Formula & Space group & Case & Theory & Remark & Result \\
\hline
BaZrV2O8 & #164 & - & HISS+SOC & - & lowest optical phonon frequency at Γ (imaginary shown as negative) 15.71 cm⁻¹ \\
YZrSb & #129 & - & PET-MAD-S 1.6 (machine-learned potential) & - & volume 25.6 Å³/atom \\
rhombohedral Ni3Se2 & - & - & DFT-PBEsol & - & ρλ along the c-axis 18.69 10⁻¹⁶ Ω m² \\
BrCl & #63 & - & HSE06+D3 & - & theoretical Eg (direct) 3.326 eV \\
HfTiN2O & #107 & (110) biaxial strain, ε = +0.8% & DFT-PBEsol & - & theoretical VBM–CBM gap 0.92 eV \\
Mg2SnS3O & #8 & - & DFT (r2SCAN) & - & mean distance between the tin site and the 2 closest atoms 2.189 Å \\
SrVF6 & #166 & - & hybrid DFT (HSE06) & - & length of lattice vector a 7.200 Å; unit-cell edge length c 6.924 Å; mass density 4.048 g/cm³; mean nearest-neighbour distance 1.939 Å; shortest bond length from F to its first coordination sphere 1.833 Å; maximum distance from F to its first-shell neighbors 1.833 Å \\
Pb2ZnO2Cl2 & #12 & - & r2SCAN+rVV10 & - & lowest optical phonon frequency at Γ (imaginary shown as negative) 62.02 cm⁻¹ \\
LiHg2TlSe2O2 & #5 & - & DFT (r2SCAN) & without LO-TO splitting & highest optical phonon frequency at Γ 491 cm⁻¹ \\
Sc5TiW2Zn4 & #107 & - & DFT (r2SCAN) & - & electronic density of states near the Fermi level (within about 0.4 eV) 1.023 states/eV per atom; highest phonon frequency at q = 0 for the cell used in the calculation 256.0 cm⁻¹ \\
SrZnPt2Sn & #119 & - & DFT (LDA) & - & electronic density of states near the Fermi level (within about 0.2 eV) 0.442 states/eV per atom \\
Na2Ca2AsP & P-4m2 & - & DFT-PBEsol & - & formation energy -0.83 eV/atom \\
RbYIn2I6 & #146 & - & DFT-PBEsol & - & θD^el 66.31 K \\
Zr2GaP & #166 & - & DFT-PBEsol & without LO-TO splitting & highest optical phonon frequency at Γ 371 cm⁻¹ \\
InGa2P2Sb & #44 & under uniaxial strain of -0.75% in the [010] direction & hybrid DFT (HSE06) & - & maximum distance from Ga to its first-shell neighbors 2.594 Å; average strain perpendicular to the loading direction 0.180 % \\
Al3Rh2 & #164 & - & AM05 & - & electronic density of states near the Fermi level (within about 0.2 eV) 0.572 states/eV per atom \\